Compound & Symmetry & System & Functional & Result \\
\hline
chalcopyrite MnSnAs$_2$ & - & - & r2SCAN meta-GGA & calculated bandgap energy 1.08 eV \\
Fe(OH)2 & P-3m1 & compare: mixture & LDA against the same mixture & E(compound) − E(competing-phase mixture) in DFT-LDA 216 meV atom⁻¹ \\
Zr$_2$N & P$\bar{3}$m1, trigonal & no spin & rev-vdW-DF2 & mean atomic volume 16.2 Å³/atom \\
NbMoO$_5$Cl & Pm, monoclinic & - & r2SCAN+rVV10 & magnetic moment per atom 0.00 μ_B/atom \\
PaHO$_2$ & P6$_3$/mmc, hexagonal & - & r2SCAN meta-GGA & mean atomic volume 10.5 Å³/atom \\
TlCuZnS$_2$ & I$\bar{4}$m2, tetragonal & - & HSE06 hybrid DFT & calculated bandgap energy 1.83 eV \\
Ni$_4$ZnIn & Amm2, orthorhombic & element: H & r2SCAN meta-GGA & average H binding energy at interstitial sites 0.45 eV/atom; volume expansion upon H insertion 2.2 %; energy of the H-filled structure relative to competing phases 6 meV atom⁻¹; abs(ΔV) per H atom added 1.6 Å^3; average binding energy per inserted H atom 0.45 eV \\
ScCoSn & Imm2, orthorhombic & - & r2SCAN meta-GGA & maximum magnetic moment on an individual atom 1.56 μ_B; magnetic polarization J 0.00 T; magnitude of the spin polarization at the Fermi level 0.0 %; lowest energy among non-FM spin configurations, referenced to FM -17 meV per magnetic atom \\